DFT results

r2SCAN ΔSCF on r2SCAN+rVV10 geometries gives a surface Si atom (bonded to 3 Si, and to Si of the adsorbate; 0.4 Å below the adsorbate-free surface's top heavy atom; one of 2 alike) beside intact adsorbed SiH2 on clean (100) surface of silicon with p(2×2) ordering of buckled dimers (surface coverage 0.85 nm⁻²) (remark: its lab check passed, but had no case like this) a Si 2p3/2 core-electron binding energy (CEBE) from the adsorbate-free substrate's vacuum level on a scale anchored to one measured line of 103.96 eV, a Si 2p3/2 relative binding energy (substrate line set to zero) of -0.28 eV, an initial-state Si 2p3/2 chemical shift referenced to the substrate signal of -0.28 eV and a core-hole screening contribution to the Si 2p3/2 BE shift relative to the substrate signal of 0.00 eV.
r2SCAN ΔSCF on r2SCAN+rVV10 geometries predicts that a Si atom (in C3H9O3Si; bonded to 3 O, and to O of the surface) of the adsorbed product of the step O-H* + SiPh(OMe)3 → O-Si(OMe)3* + C6H6 on am-SiO2 with a surface OH concentration of 4.1 per nm² (surface coverage 0.69 nm⁻²) (remark: its lab check passed, but had no case like this; one small patch, and a learned potential made the glass; the surface is metastable, as it has a lower form; the product may have lower forms) has a Si 2p3/2 core-electron binding energy (CEBE) from the adsorbate-free substrate's vacuum level on a scale anchored to one measured line of 108.26 eV, a Si 2p3/2 relative binding energy (substrate line set to zero) of -0.60 eV, an initial-state Si 2p3/2 chemical shift referenced to the substrate signal of -0.79 eV and a core-hole screening contribution to the Si 2p3/2 BE shift relative to the substrate signal of 0.19 eV.